Simulation summary

We ran MACE-MPA-0 (machine-learned potential) on the Ti_{i}[0] defect in TiSnSe4 (P3m1) (24-atom cell, from the pure elements) (remark: doubtful: it includes the strain energy of another functional's geometry) and found that its defect formation energy is -2.11 eV. We ran r2SCAN meta-GGA on the Ti_{Mo} defect in ordered W0.5Mo0.5N (Pmc21) (1 in 8) and found that its N(E) within ~0.4 eV of EF is 0.374 states/eV per atom. We ran DFT (PBEsol) on ordered Zr0.5Ti0.5O2 (P21/m) and found that its atomic volume is 18.6 Å3/atom. When a neutral W-on-Ru antisite (site 2 of 2) in WMoRu6 (P-6m2) (24-atom cell, from the pure elements) is calculated with DFT (PBE), the defect formation energy is 0.42 eV. When the HfN (10-10) surface (P63/mmc) (5.4 Å film) is calculated with vdW-DF-C09 (remark: doubtful: it includes the strain energy of another functional's geometry), the surface energy per unit area is 2.63 J m⁻². We ran DFT (PBEsol) on the (100) surface of La4N3H3 (P2/m) (6.0 Å film) and found that its electron affinity (EA) is 2.39 eV. When ordered In0.4Ga0.4Al0.2P0.2As0.8 (Cm) is calculated with r2SCANh (remark: doubtful: it includes the strain energy of another functional's geometry), the alloy formation enthalpy from the Imm2 parent compounds Ga4AlPAs4 and In4AlPAs4 is 10.09 meV atom⁻¹. We ran DFT-LDA on a 2D sheet of CrBr3 (R-3) (2 layers) and found that its VBM depth below vacuum is 6.37 eV. When the N_{i}[0] defect in AuAg3 (Cmmm) (32-atom cell) is calculated with DFT-LDA, the largest atomic shift in the host crystal is 0.154 Å. When Al2GaPSb2 (I-4m2) is calculated with PET-MAD-S 1.6 (machine-learned potential), the atomic volume is 26.0 Å3/atom. When the (010) surface of LiTi2O4 (Imm2) (10.0 Å film) is calculated with DFT (PBEsol), the work function φ is 3.05 eV. We ran Stillinger-Weber (force field) on Zn4Te3Se (P-43m) and found that its atomic volume is 26.9 Å3/atom. When the SbAs (11-20) surface (R3m) (14.2 Å film) is calculated with r2SCAN+D4 (remark: doubtful: it includes the strain energy of another functional's geometry), the surface energy per unit area is 0.68 J m⁻². We ran DFT (PBEsol) on the (110) surface of SnPbS2 (P4/mmm) (8.7 Å film) and found that its calculated minimum direct energy gap is 0.241 eV. When a (100)-oriented film of WNb (about 10 Å thick, with Ni for the outermost Nb) is calculated with optB88-vdW, the work function φ is 4.14 eV. We ran r2SCAN meta-GGA on the Zr3WRu2Si3 (010) surface (Amm2) (17.8 Å film) (remark: doubtful: it includes the strain energy of another functional's geometry) and found that its surface energy per unit area is 2.63 J m⁻². When the B_{C} defect (next to 4 Nb and 2 Ta) in Ta2NbC3 (I4/mmm) (1 in 15) is calculated with DFT (PBEsol), the substitution energy E_sub is 0.07 eV. We ran PET-MAD-S 1.6 (machine-learned potential) on the Cl_{Te} defect in InNbSe2Te2 (P2/m) (1 in 8) (remark: doubtful: it includes the strain energy of another functional's geometry) and found that its substitution energy E_sub is -2.01 eV. When the orthorhombic Mo2C (010) surface (9.0 Å film) is calculated with LDA (VWN), the N(E) within ~0.2 eV of EF is 0.709 states/eV per atom. When the (110) surface of CoNiAl2 (P4/mmm) (4.0 Å film) is calculated with DFT (PBEsol), the work function φ is 4.81 eV. When ordered GeSe0.5Te0.5 (P21/m) is calculated with HSE06@PBE, the calculated minimum direct energy gap is 0.473 eV. When ordered HfSnS1.5Te1.5Se (Pm) is calculated with r2SCAN+rVV10 (remark: doubtful: it includes the strain energy of another functional's geometry), the alloy formation enthalpy from the Pm parent compounds Hf2Sn2S3Se5 and Hf2Sn2S3Te5 is 8.569 meV atom⁻¹. When the MoGaSi (0001) surface (P3212) (6.6 Å film) is calculated with RPBE (remark: doubtful: it includes the strain energy of another functional's geometry), the surface energy per unit area is 1.78 J m⁻². When the Vac_{Ti}[0] defect in ordered Hf0.5Ti0.5Si2 (Amm2) (under -2.4% of biaxial strain in the (010) plane (on the ordered crystal's own axes), 30-atom cell) is calculated with DFT (PBE), the N(E) within ~0.4 eV of EF is 0.260 states/eV per atom.